With Meep, on r2SCAN, we obtain for HfTi4N4 (I4/m, #87) a wire-grid extinction ratio at 365 nm of 16.2 dB and a wire-grid transmittance at 365 nm of 61 %. Calculations on KWSbO6 (Ima2) with r2SCAN+rVV10 yield a formation energy of -2.10 eV per atom. With r2SCAN+rVV10, we obtain for LaPrS3 (Pnma, #62) a lattice thermal conductivity along a at 300 K by the Boltzmann equation in r2SCAN of 2.83 W/(m K), a lattice thermal conductivity along b at 300 K by the Boltzmann equation in r2SCAN of 4.20 W/(m K), a lattice thermal conductivity along c at 300 K by the Boltzmann equation in r2SCAN of 2.12 W/(m K), a free path beyond which half of the heat is carried at 300 K by the Boltzmann equation in r2SCAN of 26.8 nm, a mean lattice thermal conductivity with one isotope of each element at 300 K by the Boltzmann equation in r2SCAN of 3.06 W/(m K) and a share of the heat-carrying phonons' scattering that is by four-phonon collisions at 300 K by the Boltzmann equation in r2SCAN of 3.8 %. Calculations on D023-ZrGa3 (I4/mmm, #139) with r2SCAN, quasi-harmonic to first order yield a mean linear thermal expansion at 300 K by r2SCAN of 13.6 10⁻⁶/K, a mean linear thermal expansion from 300 to 1000 K by r2SCAN of 14.2 10⁻⁶/K, a mean Grüneisen parameter at 300 K by r2SCAN of 1.85 and a thermal pressure coefficient at 300 K by r2SCAN of 4.30 MPa/K. Calculations on NdZnSbO (P4/nmm, #129) (temperature: 300, grain: 20, mass of: Sb, mass: 74.9) with Boltzmann equation in r2SCAN, with Sb's mass set to 74.9 yield a mean lattice thermal conductivity in grains of 20 nm at 300 K by the Boltzmann equation in r2SCAN, with one element's mass changed of 1.96 W/(m K). With r2SCAN+rVV10, we obtain for Hg8Te7Se (F-43m) a net magnetic moment of 0.00 μB per atom. Calculations on the NaInS2 (10-14) surface (R-3m, #166) with r²SCAN yield a surface energy of 0.34 J/m². With r²SCAN, we obtain for ZrPdSi (Pnma) a volume of 16.4 Å³ per atom.